With LDA, we obtain for a freestanding sheet of Mo3S10TaW (Cm, monoclinic) (1 layer) a work function of 6.08 eV.

With r2SCAN, we obtain for ZrTi2VN4 (R-3m) a lattice constant a of 3.035 Å, a lattice constant c of 29.74 Å, a ρ of 6.171 g/cm³, a ⟨dNN⟩ of 2.128 Å and a separation of the closest pair of atoms of 2.101 Å.

Calculations on α-arsenic(III) telluride with r2SCANh yield a calculated largest gap near EF of 0.697 eV and a calculated E_LUMO − E_HOMO of 0.697 eV. In experiments on As2Te3 (C2/m), the band gap is 1.0 eV (298 K).

With r2SCAN, we obtain for a neutral titanium-on-sodium antisite defect in sodium fluorotitanate (Na2TiF6) (P-31m, trigonal) (27-atom cell) a maximum change in position of a host atom of 0.290 Å.